Computed values

crystal  system  method  remark  result
amorphous 1:1:4 indium-gallium-zinc oxide  O atom (bonded to 2 In and 2 Zn; 2.60 Å from the defect) at an O vacancy holding two H (charge 0; as two H on metals; the missing O was bonded to 2 In and 2 Zn; nearest metals In at 2.0 Å, Zn at 2.1 Å, Zn at 2.2 Å, In at 2.9 Å and Ga at 3.1 Å)  HSE06 on r2SCAN geometries  such values missed their lab check; a learned potential made the glass; the sign means little, as η is near 1  NQCC C_Q for ¹⁷O -2.70 MHz
amorphous oxide of Ga and Zn in the atomic ratio 5:1  O atom (bonded to 3 Ga; 2.36 Å from the defect) at an O vacancy (charge +2; the missing O was bonded to 3 Ga and 1 Zn; nearest metals Zn at 2.3 Å, Ga at 2.4 Å, Ga at 2.5 Å, Ga at 2.6 Å and Ga at 3.2 Å)  LAK on r2SCAN geometries  such values missed their lab check; a learned potential made the glass; includes a lasting rearrangement of the glass  NQCC C_Q for ¹⁷O 4.62 MHz
amorphous 3:2:1 indium-gallium-zinc oxide  O atom (bonded to 3 In and 1 Zn at 2.02 to 2.38 Å), defect-free, quenched sample 7  r2SCAN  such values missed their lab check; a learned potential made the glass  NQCC C_Q for ¹⁷O 3.76 MHz; η$_{Q}$ 0.26
amorphous oxide of In and Ga in the atomic ratio 1:5  O atom (bonded to 3 Ga at 1.88 to 1.96 Å), defect-free, quenched sample 4  r2SCAN  such values missed their lab check; a learned potential made the glass  NQCC C_Q for ¹⁷O 6.78 MHz; η$_{Q}$ 0.04
amorphous oxide of In and Ga in the atomic ratio 1:2  O atom (bonded to 2 In and 2 Ga at 1.86 to 2.47 Å), defect-free, quenched sample 5  HSE06 on r2SCAN geometries  such values missed their lab check; a learned potential made the glass  NQCC C_Q for ¹⁷O 3.77 MHz
amorphous Ga-Zn oxide (Ga:Zn = 2:1)  O atom (bonded to 2 Ga and 1 Zn at 1.78 to 2.02 Å), defect-free, quenched sample 7  HSE06 on r2SCAN geometries  such values missed their lab check; a learned potential made the glass  NQCC C_Q for ¹⁷O 5.91 MHz
amorphous oxide of In and Zn in the atomic ratio 1:2  O atom (bonded to 3 In; 3.34 Å from the defect) at an O vacancy holding two H (charge 0; as two H on metals; the missing O was bonded to 2 In and 2 Zn; nearest metals In at 2.1 Å, Zn at 2.2 Å, Zn at 2.4 Å, In at 2.8 Å and Zn at 3.0 Å)  HSE06 on r2SCAN geometries  such values missed their lab check; a learned potential made the glass; includes a lasting rearrangement of the glass  NQCC C_Q for ¹⁷O 5.43 MHz
InGaZnO$_{4}$ (amorphous, quench rate = 3 K/ps)  O atom (bonded to 1 In, 1 Ga and 1 Zn; 3.37 Å from the defect) at an O vacancy (charge +2; the missing O was bonded to 2 In and 1 Ga; nearest metals In at 2.0 Å, Ga at 2.1 Å, Ga at 2.5 Å, In at 2.7 Å and Ga at 3.3 Å)  HSE06 on r2SCAN geometries  such values missed their lab check; a learned potential made the glass  NQCC C_Q for ¹⁷O 4.55 MHz
amorphous In-Zn oxide (In:Zn = 2:1)  O atom (bonded to 2 In and 2 Zn at 1.96 to 2.23 Å), defect-free, quenched sample 4  HSE06 on r2SCAN geometries  such values missed their lab check; a learned potential made the glass  NQCC C_Q for ¹⁷O 1.96 MHz
amorphous In2O3  O atom (bonded to 4 In at 2.07 to 2.28 Å) (the higher in coupling of 2 such), defect-free, quenched sample 6  HSE06 on r2SCAN geometries  such values missed their lab check; a learned potential made the glass  NQCC C_Q for ¹⁷O 2.25 MHz
amorphous In-Ga-Zn oxide (In:Ga:Zn = 1:4:1)  O atom (bonded to 1 In, 1 Ga and 1 Zn; 3.18 Å from the defect) at interstitial H (charge +1; as a hydroxyl; nearest metals Ga at 2.4 Å, In at 2.7 Å, Ga at 3.0 Å, Zn at 3.1 Å and Ga at 3.4 Å)  LAK on r2SCAN geometries  such values missed their lab check; a learned potential made the glass  NQCC C_Q for ¹⁷O 5.22 MHz
amorphous oxide of Ga and Zn in the atomic ratio 1:2  O atom (bonded to 1 Ga and 3 Zn; 2.69 Å from the defect) at interstitial H (charge -1; as H on metal; nearest metals Zn at 1.6 Å, Zn at 2.0 Å, Zn at 2.4 Å, Ga at 2.5 Å and Ga at 2.9 Å)  LAK on r2SCAN geometries  such values missed their lab check; a learned potential made the glass; usually not the lowest form at this charge; includes a lasting rearrangement of the glass  NQCC C_Q for ¹⁷O -2.25 MHz
amorphous In-Ga oxide (In:Ga = 2:1)  O atom (bonded to 1 In and 2 Ga; 1.79 Å from the defect) at interstitial H (charge +1; as a hydroxyl; nearest metals In at 2.4 Å, In at 2.4 Å, In at 2.7 Å, Ga at 2.7 Å and Ga at 2.9 Å)  r2SCAN  such values missed their lab check; a learned potential made the glass  NQCC C_Q for ¹⁷O 3.98 MHz; η$_{Q}$ 0.66
amorphous In-Ga-Zn oxide (In:Ga:Zn = 2:3:1)  O atom (bonded to 2 Ga and 1 Zn at 1.83 to 2.05 Å), defect-free, quenched sample 8  r2SCAN  such values missed their lab check; a learned potential made the glass  NQCC C_Q for ¹⁷O 4.24 MHz; η$_{Q}$ 0.26
amorphous Ga-Zn oxide (Ga:Zn = 1:5)  O atom (bonded to 1 Ga and 2 Zn at 1.82 to 1.94 Å), defect-free, quenched sample 7  r2SCAN  such values missed their lab check; a learned potential made the glass  NQCC C_Q for ¹⁷O 4.38 MHz; η$_{Q}$ 0.84
amorphous 4:2:3 indium-gallium-zinc oxide  O atom (of a hydroxyl; neighbours Zn at 1.99 Å (which has 4 O), In at 2.24 Å (4 O), In at 2.44 Å (6 O); H at 0.973 Å; 0.97 Å from the defect) at interstitial H (charge -1; as a hydroxyl; nearest metals Zn at 2.4 Å, In at 2.7 Å, In at 2.8 Å, In at 2.8 Å and Ga at 3.4 Å)  HSE06 on r2SCAN geometries  such values missed their lab check; a learned potential made the glass; it may ionize in a larger cell; metals trap two of the electrons, and in HSE06 such forms are almost never as stable as charge +1; includes a lasting rearrangement of the glass  NQCC C_Q for ¹⁷O -6.25 MHz; η$_{Q}$ 0.38